- RaPbTeO6 (space group P312), (11-20) surface, 5.5 Å film: r2SCAN+rVV10 ionization energy 7.13 eV